Computed values

Task: estimate the RPBE on rescaled rev-vdW-DF2 geometries result for the tetragonal MoSi2(110) surface (Mo/Si-terminated) containing one N-on-Si point defect at a depth of 4.5 Å (structural relaxation displaces nitrogen from the site) (remark: the same calculation in rev-vdW-DF2 missed its lab check on pure metals).
Answer: substitution energy (N taken from gaseous NH3 minus 3/2 H2, Si returned to solid Si) 4.36 eV

Task: estimate the B2GP-PLYP-D3(BJ)//ωB97X-D3(BJ) result for the gas-phase dissociative ionization e⁻ + Sn(tBu)(NMe2)2 → Sn(tBu)(NMe2)⁺ + NMe2 + 2 e⁻ (remark: not checked against measurements).
Answer: thermochemical threshold energy at 0 K 8.10 eV